First-principles data

GGA-PBEsol run on ScMgAl (Imma) finished: electronic density of states near the Fermi level (within about 0.2 eV) = 0.969 states/eV per atom, Voigt–Reuss–Hill shear modulus = 45.77 GPa, Hill-averaged Young's modulus = 111.8 GPa, Drude ħω_p (rms average over x, y and z) = 4.148 eV, orientation-averaged ρλ product = 11.86 10⁻¹⁶ Ω m², isotropic Poisson ratio (VRH) = 0.222
GGA-PBEsol run on NbV₂C₂ (R3̄m) finished: B0 = 247 GPa
r²SCAN run on B₂Al₄AsSb₅ (P3m1) (remark: without LO-TO splitting) finished: highest phonon wavenumber at q = 0 (without LO–TO splitting) = 545 cm⁻¹
GGA-PBEsol run on Ga₄P₃As (P3m1) finished: lowest zone-centre optic mode frequency (negative when imaginary) = 54.13 cm⁻¹